Calculated properties

[PBE0] Sr23Zr4GeO32 (Cm): atomic volume = 17.4 A^3/atom
[r2SCANh] Al3Mg8Cu4GeSe16 (P-42m): atomic volume = 24.1 A^3/atom
[r2SCAN+rVV10] Sr2CuSiH (P63/mmc): net spin moment = 0.00 μB per atom
[r²SCAN] In21Li17O40 (P1): modulus of elasticity in shear = 58 GPa, elastic modulus (E) = 148 GPa
[r2SCAN+U] CoBiGeO5 (Pbam): modulus of elasticity in shear = 86 GPa, elastic modulus (E) = 222 GPa
[HSE06] Al2AgNaO4 (Pc): net spin moment = 0.00 μB per atom
[r2SCAN+rVV10] (211)-oriented CsCl-type PdLu surface: electron work function = 3.36 eV
[r2SCAN+rVV10] NiScLiGe (F-43m): net spin moment = 0.00 μB per atom
[r2SCAN+rVV10] (130)-oriented BiCsO2 surface (C2/c): surface energy per unit area = 0.32 J m-2
[r2SCAN+rVV10] KNdCl4 (P4/mmm), (102) surface: surface energy per unit area = 0.28 J m-2
[r2SCAN+rVV10] SnRh2As (P21/m): heat of formation = -0.56 eV per atom
[HSE06] MgCaB4C4 (P4/nbm): calculated smallest direct gap = 1.84 eV
[r2SCAN+rVV10] Nb5Se8 (C2/m): net spin moment = 0.00 μB per atom
[r2SCAN+rVV10] NiAs-type magnesium selenide: atomic volume = 20.3 A^3/atom
[r²SCAN] YNi4In (P63mc): mass per unit volume = 8.50 g/cm³, energy above the convex hull of competing phases = 23 meV per atom, cohesive energy (E_coh) = 4.53 eV per atom, electronic DOS g(E_F) = 0.51 per eV per atom
[r2SCANh] SnGa7Mg16Ag8PS31 (Cm): heat of formation = -1.12 eV per atom
[r²SCAN] Al4Cu9Sr (R-3m): calculated bandgap energy = 0.00 eV
[r2SCAN+rVV10] In3SbS2 (Pmn21): formation energy E_f of the most favorable swap defect between two different elements = 0.92 eV
[r2SCAN+rVV10] In2Tl2SeS3 (Fmm2): heat of formation = -0.68 eV per atom
[r2SCAN+rVV10] AlInMgAs2Te (P63mc): atomic volume = 27.6 A^3/atom
[r2SCAN+rVV10] Cd6GeTe8 (F-43m): modulus of elasticity in shear = 12 GPa, elastic modulus (E) = 32 GPa
[r²SCAN] SnY4CsS4 (R-3m): surface energy of the most stable facet and termination = 0.37 J m-2, electron work function for the energetically most favorable surface orientation and termination = 1.92 eV
[r²SCAN] Re3Ge7 (Cmcm): modulus of elasticity in shear = 109 GPa, elastic modulus (E) = 268 GPa
[PBEsol, at the ground state's structure] Ac7Ca14P6NI28 (P3), site: Ac1: estimated E_C − E_5d(Ce³⁺) = 0.27 eV